Simulation summary

With r2SCAN+rVV10, we obtain for GaSe (310) (space group #45) a surface energy of 0.5 J/m2.

With DFT-r2SCAN, we obtain for BaTiS3 (010) (space group #62) a surface energy of 0.4 J/m2.

Calculations on the (211) surface of CsMoO3F (space group I-42m) with r2SCAN+rVV10 yield a surface energy of 0.5 J/m2.

Calculations on LiMnAl2 (111) (space group #225) with DFT-r2SCAN yield a surface energy of 1.2 J/m2.